a single H adatom on bare GaN(10-10) by transition-state theory on PBEsol with r2SCAN+rVV10's prefactor (remark: the same calculation in r2SCAN+rVV10 missed its lab check on barriers; the saddle lies beneath the surface) -> site-to-site jump frequency per path along the second-easiest direction at 25 °C 3.9e-20 s⁻¹, site-to-site jump frequency per path along the second-easiest direction at 100 °C 1.4e-13 s⁻¹, site-to-site jump frequency per path along the second-easiest direction at 250 °C 4.3e-06 s⁻¹, site-to-site jump frequency per path along the second-easiest direction at 400 °C 0.062 s⁻¹
individual Ag atom on an uncovered InAs(110) substrate by transition-state theory on PBEsol with r2SCAN+rVV10's prefactor (remark: the same calculation in r2SCAN+rVV10 missed its lab check on barriers; the program warned about an electronic state) -> site-to-site jump frequency per path along the second-easiest direction at 25 °C 0.0085 s⁻¹, site-to-site jump frequency per path along the second-easiest direction at 100 °C 6.0 s⁻¹, site-to-site jump frequency per path along the second-easiest direction at 250 °C 11000 s⁻¹, site-to-site jump frequency per path along the second-easiest direction at 400 °C 690000 s⁻¹
Sb_1 on Rh(110) by transition-state theory on RPBE with PBEsol's prefactor (remark: the same calculation in r2SCAN+rVV10 missed its lab check on barriers) -> site-to-site jump frequency per path along the second-easiest direction at 25 °C 1.2e-09 s⁻¹, site-to-site jump frequency per path along the second-easiest direction at 100 °C 2.1e-05 s⁻¹, site-to-site jump frequency per path along the second-easiest direction at 250 °C 1.5 s⁻¹, site-to-site jump frequency per path along the second-easiest direction at 400 °C 750 s⁻¹
a single Ag adatom on bare rutile TiO2(110) by transition-state theory on rev-vdW-DF2 with r2SCAN+rVV10's prefactor (remark: the same calculation in r2SCAN+rVV10 missed its lab check on barriers; the search for paths was incomplete; depends on the slab's thickness; the prefactor is assumed, and may be tenfold off) -> site-to-site jump frequency per path along the second-easiest direction at 25 °C 1.4e+06 s⁻¹, site-to-site jump frequency per path along the second-easiest direction at 100 °C 2.1e+07 s⁻¹, site-to-site jump frequency per path along the second-easiest direction at 250 °C 4.5e+08 s⁻¹, site-to-site jump frequency per path along the second-easiest direction at 400 °C 2.5e+09 s⁻¹